Simulation summary

At the r²SCAN + T-matrix and Boltzmann transport level, Sb on C's site in 4H-SiC [P63mc] (4H polytype, hexagonal (h) C site, neutral, 1 unpaired electron, averaged over directions) (remark: this method missed its lab check; leaves out scattering by the defect's spin or reorientation; rough, as it's largely extrapolated to long waves) shows a lattice thermal conductivity κL (300 K, 1e21 defects/cm³) of 47.3 W/mK.